Computed values

ordered AlAs0.5P0.5 (space group R3m, rhombohedral); DFT (r2SCAN); CBM effective mass 0.32 m_0
ordered CdS0.2Se0.8 (space group R3m, rhombohedral); r2SCAN+D3(BJ)-ATM+SOC; CBM effective mass 0.10 m_0